Computed values

HSE06 run on beta-CSi, interstitial As, at the lowest point of the migration energy curve (remark: a rival form or path lies close; not checked against measurements) finished: lowest of the three principal elastic dipole components, charge +1, Fermi level pinned to the VBM (positive = lattice dilation) = 32.8 eV, elastic dipole tensor, middle principal component, q = +1, E_F at VBM, positive if the defect expands the lattice = 35.8 eV, highest principal component of the elastic dipole tensor, P_max (charge state +1, Fermi level at the valence band maximum, positive for expansion of the host) = 51.0 eV
r²SCAN run on rhombohedral AlLaO3 (R-3c, No. 167), interstitial B, at the lowest point of the migration energy curve (remark: rough, as the host's stress is far from linear; a rival form or path lies close; depends on the cell's size; not checked against measurements) finished: lowest of the three principal elastic dipole components, charge +3, Fermi level pinned to the VBM (positive = lattice dilation) = 7.4 eV, elastic dipole tensor, middle principal component, q = +3, E_F at VBM, positive if the defect expands the lattice = 15.0 eV, highest principal component of the elastic dipole tensor, P_max (charge state +3, Fermi level at the valence band maximum, positive for expansion of the host) = 38.2 eV
r²SCAN run on diamond cubic Si (Fd-3m, No. 227), pair made of Zn on a lattice site and interstitial Li, ground-state configuration in each charge state finished: lowest of the three principal elastic dipole components, charge -1, Fermi level pinned to the VBM (positive = lattice dilation) = 3.6 eV, elastic dipole tensor, middle principal component, q = -1, E_F at VBM, positive if the defect expands the lattice = 3.6 eV, highest principal component of the elastic dipole tensor, P_max (charge state -1, Fermi level at the valence band maximum, positive for expansion of the host) = 4.8 eV
DD-r2SCAN run on β-N4Si3, pair made of a C atom occupying a N lattice site and interstitial O, ground-state configuration in each charge state (remark: the supercell may bias an open shell's anisotropy; not checked against measurements) finished: P_min (q = 0), lowest principal value of the elastic dipole tensor P_ij (P > 0 for expansion) = 4.9 eV, intermediate eigenvalue of the elastic dipole tensor in charge state 0 (positive for lattice expansion) = 7.6 eV, highest principal component of the elastic dipole tensor, P_max (charge state 0, positive for expansion of the host) = 12.2 eV
DD-r2SCAN run on monoclinic O2Zr, pair made of a N atom occupying an O lattice site and interstitial H, ground-state configuration in each charge state (remark: not checked against measurements) finished: lowest of the three principal elastic dipole components, charge +2, Fermi level pinned to the VBM (positive = lattice dilation) = -0.3 eV, elastic dipole tensor, middle principal component, q = +2, E_F at VBM, positive if the defect expands the lattice = 5.0 eV, highest principal component of the elastic dipole tensor, P_max (charge state +2, Fermi level at the valence band maximum, positive for expansion of the host) = 9.0 eV
HSE06 run on A-La2O3, pair made of a Si atom occupying a La lattice site and an O interstitial, ground-state configuration in each charge state (remark: not checked against measurements) finished: lowest of the three principal elastic dipole components, charge -1, Fermi level pinned to the VBM (positive = lattice dilation) = -0.6 eV, elastic dipole tensor, middle principal component, q = -1, E_F at VBM, positive if the defect expands the lattice = 4.0 eV, highest principal component of the elastic dipole tensor, P_max (charge state -1, Fermi level at the valence band maximum, positive for expansion of the host) = 10.3 eV
PBEsol run on θ-Al2O3, pair made of a Cl atom occupying an O lattice site and a vacancy on the O sublattice, at the lowest point of the migration energy curve (remark: not checked against measurements) finished: lowest of the three principal elastic dipole components, charge +3, Fermi level pinned to the VBM (positive = lattice dilation) = 4.8 eV, elastic dipole tensor, middle principal component, q = +3, E_F at VBM, positive if the defect expands the lattice = 11.4 eV, highest principal component of the elastic dipole tensor, P_max (charge state +3, Fermi level at the valence band maximum, positive for expansion of the host) = 27.9 eV
DD-r2SCAN run on zinc blende InP (F-43m, No. 216), Cu atom occupying an In lattice site, ground-state configuration in each charge state finished: lowest of the three principal elastic dipole components, charge -1, Fermi level pinned to the VBM (positive = lattice dilation) = -10.5 eV, elastic dipole tensor, middle principal component, q = -1, E_F at VBM, positive if the defect expands the lattice = -6.4 eV, highest principal component of the elastic dipole tensor, P_max (charge state -1, Fermi level at the valence band maximum, positive for expansion of the host) = -6.4 eV
PBEsol run on fcc Au, pair made of Al on a lattice site and a vacancy, at the lowest point of the migration energy curve (remark: a rival form or path lies close; this method missed its lab check) finished: algebraically smallest eigenvalue of P_ij, the elastic dipole tensor (positive if the crystal expands) = -10.8 eV, intermediate eigenvalue of the elastic dipole tensor (positive for lattice expansion) = -10.3 eV, largest principal value of the elastic dipole tensor (positive for lattice expansion) = -10.3 eV
HSE06 run on wurtzite AlN, Os atom occupying an Al lattice site, ground-state configuration in each charge state (remark: not checked against measurements) finished: lowest of the three principal elastic dipole components, charge +1, Fermi level pinned to the VBM (positive = lattice dilation) = 4.1 eV, elastic dipole tensor, middle principal component, q = +1, E_F at VBM, positive if the defect expands the lattice = 4.1 eV, highest principal component of the elastic dipole tensor, P_max (charge state +1, Fermi level at the valence band maximum, positive for expansion of the host) = 5.6 eV
HSE06 run on ferroelectric orthorhombic HfO2, pair made of a N atom occupying an O lattice site and interstitial H, ground-state configuration in each charge state (remark: not checked against measurements) finished: lowest of the three principal elastic dipole components, charge -2, Fermi level pinned to the VBM (positive = lattice dilation) = 1.5 eV, elastic dipole tensor, middle principal component, q = -2, E_F at VBM, positive if the defect expands the lattice = 10.5 eV, highest principal component of the elastic dipole tensor, P_max (charge state -2, Fermi level at the valence band maximum, positive for expansion of the host) = 15.3 eV
RPBE run on θ-Al2Cu (I4/mcm, No. 140), In atom occupying an Al lattice site (remark: not checked against measurements) finished: algebraically smallest eigenvalue of P_ij, the elastic dipole tensor (positive if the crystal expands) = 4.6 eV, intermediate eigenvalue of the elastic dipole tensor (positive for lattice expansion) = 5.1 eV, largest principal value of the elastic dipole tensor (positive for lattice expansion) = 5.8 eV